First-principles data

r2SCAN+rVV10 run on K2HgSnSe4 in I-42m, #121 finished: K 3p electron count per atom (filled states) = 6.0, barycentre of the filled part of the K 3p band referenced to the valence band edge Ev = -13.23 eV, Hg 5d electron count per atom (filled states) = 10, barycentre of the filled part of the Hg 5d band referenced to the valence band edge Ev = -5.97 eV, Sn 5s electron count per atom (filled states) = 1.3, barycentre of the filled part of the Sn 5s band referenced to the valence band edge Ev = -7.52 eV
hybrid DFT (HSE06) run on PtAuInTe3 in Cmcm, #63 finished: calculated bandgap = 0.0 eV
DFT (r2SCAN) run on SrY2MnN4 in Cmcm, #63 finished: 4d-projected local density of states at the Fermi level per eV per strontium atom = 0.025, 4d-projected local density of states at the Fermi level per eV per yttrium atom = 0.077, 3d-projected local density of states at the Fermi level per eV per manganese atom = 0.33, 2p-projected local density of states at the Fermi level per eV per nitrogen atom = 0.083
DFT (r2SCAN) run on Mg2PSe in Cmmm, #65 finished: modulus of rigidity (G) = 31.9 GPa, tensile modulus = 81.1 GPa, ν = 0.27, calculated density = 3.10 g cm⁻³, hydrostatic bulk modulus = 58.9 GPa, universal elastic anisotropy (AU) = 0.47
DFT (r2SCAN) run on YNi2 in P6/mmm finished: average atomic basin volume of yttrium from Bader analysis = 15.1 Å³, average atomic basin volume of nickel from Bader analysis = 18.0 Å³
DFT (r2SCAN) run on TiWCrMn in F-43m, #216 finished: formation energy from the elements = 0.0 eV per atom
DFT (r2SCAN) run on Y2CTe in R-3m, #166 finished: Drude plasma frequency = 1.47 eV, rms Fermi velocity ⟨v_F²⟩^(1/2) = 4.80 ×10⁵ m/s, electrical resistivity times electron MFP = 112 ×10⁻¹⁶ Ω m², lowest plasma frequency ωp = 1.18 eV, ωp,max = 1.60 eV, ρ × λ (best axis) = 97.7 ×10⁻¹⁶ Ω m²
r2SCAN with spin–orbit coupling run on BiSbO3 in Pnnm finished: r²SCAN bandgap including SOC = 2.89 eV
DFT (r2SCAN) run on Sr3LaAl8 in R3m, #160 finished: imaginary part of the interband dielectric function at 0.5 eV = 103, imaginary part of the interband dielectric function at 0.75 eV = 56, imaginary part of the interband dielectric function at 1 eV = 28, imaginary part of the interband dielectric function at 1.25 eV = 27, imaginary part of the interband dielectric function at 1.5 eV = 27, imaginary part of the interband dielectric function at 2 eV = 19
r2SCAN shifted to the HSE06 gap run on Sr2PrSbO6 in P21/c, #14 finished: 589 nm index of refraction with vibration direction nearly normal to (001) = 1.90, nb(589 nm) = 1.91, refractive index at 589 nm in a direction 10° from the a axis = 1.92
DFT (r2SCAN) run on NaBeCrSe3 in Cmcm, #63 finished: average atomic basin volume of sodium from Bader analysis = 10.1 Å³, average atomic basin volume of beryllium from Bader analysis = 2.3 Å³, average atomic basin volume of chromium from Bader analysis = 10.7 Å³, average atomic basin volume of selenium from Bader analysis = 32.7 Å³
DFT (r2SCAN) run on VRhPtZn in P4mm, #99 finished: average atomic basin volume of vanadium from Bader analysis = 9.3 Å³, average atomic basin volume of rhodium from Bader analysis = 16.7 Å³, average atomic basin volume of platinum from Bader analysis = 18.6 Å³, average atomic basin volume of zinc from Bader analysis = 10.8 Å³
DFT (r2SCAN) run on Pd4AuSn in C2/m, #12 finished: DOS at the Fermi level = 0.42 per eV per atom
DFT (r2SCAN) run on Cu2Cr3GeS8 in R-3m, #166 finished: product of resistivity and electron mean free path along the least favourable axis = 167 ×10⁻¹⁶ Ω m²
DFT (r2SCAN) run on Mn5Pd6Cu in Immm, #71 finished: atomic volume = 14 Å^3/atom
r2SCAN+U run on gillardite (Cu3Ni(OH)6Cl2) finished: formation energy from the elements = -1.0 eV per atom
DFT (r2SCAN) run on Y2MnRuSi2 in P-4m2, #115 finished: imaginary part of the interband dielectric function at 3 eV = 11, imaginary part of the interband dielectric function at 5 eV = 8.0
r2SCAN+U run on KBaCrO4 in Pnma, #62 finished: formation energy from the elements = -2.5 eV per atom
hybrid DFT (HSE06) run on AgZn(SO4)2 in C2/m, #12 finished: calculated bandgap = 1.4 eV
DFT (r2SCAN) run on Y2Zn5Ga3 in Ibam, #72 finished: λ at the reflectance dip = 580 nm, reflectivity at the dip = 51 %
r2SCAN shifted to the HSE06 gap run on Ba4CaCu2O6(CO3) in Amm2 (remark: Its Cu is formally divalent, but has no moment here. Opposed spins weren't tried, and may lie lower and have a far wider gap, so this state and its values may be false) finished: refractive index at 589 nm for light polarized along a = 1.92, nb(589 nm) = 2.03, index of refraction for c-polarized light (589 nm) = 2.05
hybrid DFT (HSE06) run on CuC3N2H4Cl3 in P-1, #2 finished: calculated smallest valence-to-conduction band separation at the same k-point = 2.94 eV
r2SCAN+rVV10 run on K2CuInCl6 in Fm-3m finished: m*_DOS (electrons) = 0.28 mₑ, effective density of states in the conduction band at 300 K = 3.6e+18 cm^-3, energy distance from the lowest conduction band to the next = 3.60 eV, mh = 1.2 mₑ, effective hole mass for density of states calculations = 6.7 mₑ, effective density of states in the valence band at 300 K = 4.4e+20 cm^-3
DFT (r2SCAN) run on La7Sn3C2 in Cmmm, #65 finished: La 5d electron count per atom (filled states) = 2.0, La 4f electron count per atom (filled states) = 0.2, centre of gravity of the occupied La 4f states with respect to the Fermi energy = -1.39 eV, Sn 5s electron count per atom (filled states) = 1.4, centre of gravity of the occupied Sn 5s states with respect to the Fermi energy = -6.89 eV, Sn 5p electron count per atom (filled states) = 3.0
r2SCAN+U shifted to the HSE06 gap run on Mg14CoAlO16 in P4/mmm, #123 finished: calculated E_onset − Eg = 3.17 eV, direct optical absorption onset E_onset at 10 μm⁻¹ = 6.16 eV, absorption coefficient at 589 nm from direct transitions = 0.00 per μm, limiting efficiency of a 0.5-micrometre-thick solar cell based on the direct absorption spectrum = 0.6 %
DFT (r2SCAN) run on Ca3(SeO3)2Cl2 in C2, #5 finished: nearest-neighbour Se–O distance = 1.68 Å, nearest-neighbour Ca–O distance = 2.31 Å, nearest-neighbour Ca–Cl distance = 2.90 Å
DFT (r2SCAN) run on Ti4Mo2Zn3C3 in C2/c, #15 finished: nearest-neighbour Mo–C distance = 2.03 Å, nearest-neighbour Ti–C distance = 2.09 Å, closest Zn–Zn contact distance = 2.71 Å
DFT (r2SCAN) run on Co3Ge in Cmcm, #63 finished: reflectance (λ = 450 nm) = 53 %, reflectance (λ = 550 nm) = 58 %, reflectance (λ = 633 nm) = 53 %, reflectance (λ = 650 nm) = 53 %
r2SCAN+U run on AcCrO4 in I41/amd, #141 finished: EFG Vzz (O) = -4.88 ×10²¹ V/m², ηQ(O) = 0.79, magnitude of e²qQ/h at the O site = 3.02 MHz, highest nuclear quadrupole resonance frequency of oxygen = 0.827 MHz
DFT (r2SCAN) run on Y2ScAlN in P4/mmm, #123 finished: product of resistivity and electron mean free path along the least favourable axis = 20.3 ×10⁻¹⁶ Ω m²
DFT (r2SCAN) run on BaYCuS3 in Cmcm, #63 finished: EFG Vzz (Ba) = -2.63 ×10²¹ V/m², ηQ(Ba) = 0.30, magnitude of e²qQ/h at the Ba site = 15.0 MHz, highest nuclear quadrupole resonance frequency of barium = 7.62 MHz, EFG Vzz (Y) = 1.52 ×10²¹ V/m², ηQ(Y) = 0.16
r2SCAN+rVV10 run on K2NpSe3 in C2/m finished: nearest-neighbour Np–Se distance = 2.85 Å, nearest-neighbour K–Se distance = 3.13 Å